First-principles data

| Compound | Space group | Theory | Result |
|---|---|---|---|
| orthorhombic S2SiY3 | Immm | r2SCAN | current spin polarisation (positive for majority spin) 0.00 %; smallest unscreened plasma frequency for any polarisation direction 3.70 eV; maximum directional plasma frequency ωp,max 4.46 eV; resistivity–mean free path product 22.7 10⁻¹⁶ Ω m²; ρ × λ (best axis) 20.1 10⁻¹⁶ Ω m²; ρλ along the worst axis 26.1 10⁻¹⁶ Ω m² |
| hexagonal Laves phase Ir2Mg | - | r2SCAN+rVV10 | current spin polarisation (positive for majority spin) 0.00 %; √⟨v_F²⟩ 4.04 10⁵ m/s; smallest unscreened plasma frequency for any polarisation direction 4.16 eV; resistivity–mean free path product 11.3 10⁻¹⁶ Ω m²; ρ × λ (best axis) 11.2 10⁻¹⁶ Ω m²; ρλ along the worst axis 11.5 10⁻¹⁶ Ω m² |
| rhombohedral NOTi2 | R-3m | r2SCAN | current spin polarisation (positive for majority spin) 0.00 %; smallest unscreened plasma frequency for any polarisation direction 2.61 eV; maximum directional plasma frequency ωp,max 7.14 eV; resistivity–mean free path product 8.2 10⁻¹⁶ Ω m²; ρ × λ (best axis) 5.9 10⁻¹⁶ Ω m²; ρλ along the worst axis 38.5 10⁻¹⁶ Ω m² |
| L12 HfIr3 | - | r2SCAN | current spin polarisation (positive for majority spin) 0.00 %; smallest unscreened plasma frequency for any polarisation direction 5.95 eV; maximum directional plasma frequency ωp,max 5.95 eV; resistivity–mean free path product 8.4 10⁻¹⁶ Ω m²; ρ × λ (best axis) 8.4 10⁻¹⁶ Ω m²; ρλ along the worst axis 8.4 10⁻¹⁶ Ω m² |
| orthorhombic SrPtIn2 intermetallic | Cmcm | r2SCAN | current spin polarisation (positive for majority spin) 0.00 %; smallest unscreened plasma frequency for any polarisation direction 3.39 eV; maximum directional plasma frequency ωp,max 4.89 eV; resistivity–mean free path product 19.0 10⁻¹⁶ Ω m²; ρ × λ (best axis) 14.9 10⁻¹⁶ Ω m²; ρλ along the worst axis 26.6 10⁻¹⁶ Ω m² |
| trigonal ZrTe2 (zirconium telluride) | P-3m1 | r2SCAN | current spin polarisation (positive for majority spin) 0.00 %; smallest unscreened plasma frequency for any polarisation direction 1.71 eV; maximum directional plasma frequency ωp,max 2.92 eV; resistivity–mean free path product 41.1 10⁻¹⁶ Ω m²; ρ × λ (best axis) 32.8 10⁻¹⁶ Ω m²; ρλ along the worst axis 83.7 10⁻¹⁶ Ω m² |
| orthorhombic SrCa2Rh intermetallic | Cmcm | r2SCAN | current spin polarisation (positive for majority spin) 0.00 %; smallest unscreened plasma frequency for any polarisation direction 2.87 eV; maximum directional plasma frequency ωp,max 3.14 eV; resistivity–mean free path product 24.9 10⁻¹⁶ Ω m²; ρ × λ (best axis) 23.0 10⁻¹⁶ Ω m²; ρλ along the worst axis 27.2 10⁻¹⁶ Ω m² |
| orthorhombic Rb2Au3In intermetallic | Pmma | r2SCAN | current spin polarisation (positive for majority spin) 0.00 %; smallest unscreened plasma frequency for any polarisation direction 1.99 eV; maximum directional plasma frequency ωp,max 2.05 eV; resistivity–mean free path product 84.9 10⁻¹⁶ Ω m²; ρ × λ (best axis) 75.3 10⁻¹⁶ Ω m²; ρλ along the worst axis 94.7 10⁻¹⁶ Ω m² |
| tetragonal Li2YTa2O7 (lithium yttrium tantalum oxide) | I4/mmm | r2SCAN | current spin polarisation (positive for majority spin) 0.00 %; smallest unscreened plasma frequency for any polarisation direction 0.13 eV; maximum directional plasma frequency ωp,max 3.43 eV; resistivity–mean free path product 38.8 10⁻¹⁶ Ω m²; ρ × λ (best axis) 25.9 10⁻¹⁶ Ω m²; √⟨v_F²⟩ 6.19 10⁵ m/s |
| CaPtGa4 | Cmcm | r2SCAN | current spin polarisation (positive for majority spin) 0.00 %; smallest unscreened plasma frequency for any polarisation direction 4.20 eV; maximum directional plasma frequency ωp,max 5.96 eV; resistivity–mean free path product 16.1 10⁻¹⁶ Ω m²; ρ × λ (best axis) 11.9 10⁻¹⁶ Ω m²; ρλ along the worst axis 22.0 10⁻¹⁶ Ω m² |
| A15 BiNb3 | - | r2SCAN | current spin polarisation (positive for majority spin) 0.00 %; smallest unscreened plasma frequency for any polarisation direction 2.13 eV; maximum directional plasma frequency ωp,max 2.13 eV; resistivity–mean free path product 36.5 10⁻¹⁶ Ω m²; ρ × λ (best axis) 36.5 10⁻¹⁶ Ω m²; ρλ along the worst axis 36.5 10⁻¹⁶ Ω m² |
| monoclinic CaO6SbSr2 | P21/c | r2SCAN | current spin polarisation (positive for majority spin) -100 %; smallest unscreened plasma frequency for any polarisation direction 0.48 eV; maximum directional plasma frequency ωp,max 0.73 eV; resistivity–mean free path product 104.8 10⁻¹⁶ Ω m²; ρ × λ (best axis) 79.7 10⁻¹⁶ Ω m²; ρλ along the worst axis 156.8 10⁻¹⁶ Ω m² |
| hexagonal HfNbPt6 intermetallic | P63/mmc | r2SCAN | current spin polarisation (positive for majority spin) 0.00 %; smallest unscreened plasma frequency for any polarisation direction 1.88 eV; maximum directional plasma frequency ωp,max 2.82 eV; resistivity–mean free path product 25.5 10⁻¹⁶ Ω m²; ρ × λ (best axis) 19.9 10⁻¹⁶ Ω m²; ρλ along the worst axis 58.0 10⁻¹⁶ Ω m² |
| hexagonal TaS2 (tantalum sulfide) | P63/mmc | r2SCAN | current spin polarisation (positive for majority spin) 16 %; smallest unscreened plasma frequency for any polarisation direction 0.95 eV; maximum directional plasma frequency ωp,max 2.50 eV; resistivity–mean free path product 31.2 10⁻¹⁶ Ω m²; ρ × λ (best axis) 22.8 10⁻¹⁶ Ω m²; ρλ along the worst axis 117.4 10⁻¹⁶ Ω m² |
| rhombohedral I2TeY2 | R-3m | r2SCAN+rVV10 | current spin polarisation (positive for majority spin) 0.00 %; √⟨v_F²⟩ 5.07 10⁵ m/s; smallest unscreened plasma frequency for any polarisation direction 0.41 eV; resistivity–mean free path product 29.6 10⁻¹⁶ Ω m²; ρ × λ (best axis) 19.9 10⁻¹⁶ Ω m²; plasma frequency along the a axis 3.80 eV |
| tetragonal SrZn2Sb2 (strontium zinc antimonide) | I4/mmm | r2SCAN | current spin polarisation (positive for majority spin) 0.00 %; smallest unscreened plasma frequency for any polarisation direction 0.60 eV; maximum directional plasma frequency ωp,max 0.63 eV; resistivity–mean free path product 511.7 10⁻¹⁶ Ω m²; ρ × λ (best axis) 478.4 10⁻¹⁶ Ω m²; ρλ along the worst axis 530.2 10⁻¹⁶ Ω m² |
| hexagonal Co2Si3 (cobalt silicide) | P63/mmc | r2SCAN | current spin polarisation (positive for majority spin) 0.00 %; smallest unscreened plasma frequency for any polarisation direction 3.60 eV; maximum directional plasma frequency ωp,max 5.84 eV; resistivity–mean free path product 11.0 10⁻¹⁶ Ω m²; ρ × λ (best axis) 8.7 10⁻¹⁶ Ω m²; ρλ along the worst axis 23.1 10⁻¹⁶ Ω m² |
| tetragonal Y2Zr2Rh intermetallic | I4/mmm | r2SCAN | current spin polarisation (positive for majority spin) 17 %; smallest unscreened plasma frequency for any polarisation direction 3.24 eV; maximum directional plasma frequency ωp,max 3.59 eV; resistivity–mean free path product 13.5 10⁻¹⁶ Ω m²; ρ × λ (best axis) 12.9 10⁻¹⁶ Ω m²; ρλ along the worst axis 15.0 10⁻¹⁶ Ω m² |
| Bi3O5 | C2/m | r2SCAN | current spin polarisation (positive for majority spin) 0.00 %; smallest unscreened plasma frequency for any polarisation direction 0.25 eV; maximum directional plasma frequency ωp,max 3.81 eV; resistivity–mean free path product 57.1 10⁻¹⁶ Ω m²; ρ × λ (best axis) 20.7 10⁻¹⁶ Ω m²; √⟨v_F²⟩ 5.88 10⁵ m/s |
| rhombohedral In3Se2Te2 | R-3m | r2SCAN+rVV10 | current spin polarisation (positive for majority spin) 0.00 %; √⟨v_F²⟩ 8.51 10⁵ m/s; smallest unscreened plasma frequency for any polarisation direction 1.35 eV; resistivity–mean free path product 40.1 10⁻¹⁶ Ω m²; ρ × λ (best axis) 28.6 10⁻¹⁶ Ω m²; ρλ along the worst axis 203.4 10⁻¹⁶ Ω m² |
| cubic Ni2ZnAl intermetallic | Fm-3m | r2SCAN | current spin polarisation (positive for majority spin) 0.00 %; smallest unscreened plasma frequency for any polarisation direction 7.16 eV; maximum directional plasma frequency ωp,max 7.16 eV; resistivity–mean free path product 6.7 10⁻¹⁶ Ω m²; ρ × λ (best axis) 6.7 10⁻¹⁶ Ω m²; ρλ along the worst axis 6.7 10⁻¹⁶ Ω m² |
| cubic Li2PdAl intermetallic | F-43m | r2SCAN | current spin polarisation (positive for majority spin) 0.00 %; smallest unscreened plasma frequency for any polarisation direction 7.64 eV; maximum directional plasma frequency ωp,max 7.64 eV; resistivity–mean free path product 8.2 10⁻¹⁶ Ω m²; ρ × λ (best axis) 8.2 10⁻¹⁶ Ω m²; ρλ along the worst axis 8.2 10⁻¹⁶ Ω m² |
| rhombohedral Ba4O3 (barium oxide) | R-3m | r2SCAN | current spin polarisation (positive for majority spin) 0.00 %; smallest unscreened plasma frequency for any polarisation direction 1.66 eV; maximum directional plasma frequency ωp,max 2.66 eV; resistivity–mean free path product 33.8 10⁻¹⁶ Ω m²; ρ × λ (best axis) 27.8 10⁻¹⁶ Ω m²; ρλ along the worst axis 59.4 10⁻¹⁶ Ω m² |
| Ge3Te4 | R-3m | r2SCAN | current spin polarisation (positive for majority spin) 0.00 %; smallest unscreened plasma frequency for any polarisation direction 3.98 eV; maximum directional plasma frequency ωp,max 4.45 eV; resistivity–mean free path product 16.6 10⁻¹⁶ Ω m²; ρ × λ (best axis) 16.4 10⁻¹⁶ Ω m²; ρλ along the worst axis 16.9 10⁻¹⁶ Ω m² |